Calculated properties

compound & symmetry & case & experimental value & functional & remark & result \\
\hline
Ni$_{3}$Si (trinickel silicide) & Pm$\bar{3}$m & (111) slab, 10.0 Å thick film & - & RPBE & doubtful: it includes the strain energy of another functional's geometry & surface formation energy 1.6 J/m^2 \\
W$_{2}$Mo & Cmmm & (010) slab, 9.5 Å thick film & - & r2SCAN & - & workfunction 4.0 eV \\
CdSnP$_{2}$ (cadmium tin diphosphide) & P3m1 & (11$\bar{2}$0) slab, 8.3 Å thick film & - & PBEsol & - & surface formation energy 0.5 J/m^2 \\
ScInO$_{3}$ & R32 & - & - & PBEsol & - & unit-cell edge length a 5.399 angstrom; cell parameter along the c axis 14.45 angstrom; theoretical density 5.674 g/cm³; avg. NN distance r$_{NN}$ 2.093 angstrom; mean separation ⟨d⟩ between indium and its 6 closest neighbors 2.194 angstrom \\
In$_{2}$GaP$_{3}$ & P1 & - & - & PBEsol & - & mean atomic volume 24 A^3/atom \\
ordered Cd$_{0.25}$Hg$_{0.75}$Te & P$\bar{4}$3m & - & - & PBEsol & doubtful & mean atomic volume 34 A^3/atom \\
RhCuAl4 & I422 & (100) surface, 8.9 Å film & - & LDA & - & avg. NN distance r$_{NN}$ 2.453 angstrom; z$_{max}$ − z$_{min}$ of the slab's atomic positions 7.607 angstrom; shortest interatomic distance 2.412 angstrom \\
BaGe$_{5}$ & Imma & (110) slab, 6.3 Å thick film & - & PBEsol & - & density of states within about 0.2 eV of the Fermi energy 0.267 states/eV per atom \\
wolframite indium orthotantalate & P2/c & (001) slab, 10.3 Å thick film & - & BLYP & - & calculated minimum direct energy gap 2.681 eV \\
NaAlSi & P4/nmm & H$_{i}$[0], +0.75% biaxial strain in the (001) plane, 24-atom supercell & - & PBEsol+D3(BJ) & - & density of states within about 0.4 eV of the Fermi energy 0.174 states/eV per atom \\
Zr$_{2}$Sn$_{2}$S$_{7}$Se & Cm & - & - & PBE & - & unit-cell edge length a 12.98 angstrom; lattice parameter b 7.524 angstrom; cell parameter along the c axis 7.388 angstrom \\
ZnCuSi2O6 & Cm & - & - & PBEsol & doubtful: the cell and its end members may not have kept one structure & enthalpy of mixing ΔH$_{mix}$ from the Cm end members ZnSiO$_{3}$ and CuSiO$_{3}$ 13.81 meV per atom \\
HgS & P63mc & (10-10) surface, 3.7 Å film & bulk HgS (P3121): band gap 2.1 eV (red form) & HSE06 & - & calculated band gap 1.5 eV \\
ordered Mg$_{0.75}$Cd$_{0.25}$I$_{2}$ & - & 2D form & - & PBE & - & ΔE$_{f}$ -1.1 eV per atom \\
Ga4SbP3 & P-43m & - & - & PET-OMat-S (machine-learned potential) & - & G$_{VRH}$ 40.81 GPa; polycrystalline Young's modulus (Hill) 100.9 GPa; enthalpy of mixing ΔH$_{mix}$ from the F$\bar{4}$3m end members GaSb and GaP 59.22 meV per atom; ν$_{VRH}$ 0.236; empirically estimated Vickers hardness 6.163 GPa; longitudinal sound velocity v$_{l}$ (polycrystalline) 5.149 km s⁻¹ \\
W2SSe3 & Pmn21 & neutral S-on-W antisite (next to 6 Se), 24-atom cell & - & rev-vdW-DF2 & doubtful & calculated gap between the highest occupied and lowest unoccupied levels 0.000 eV \\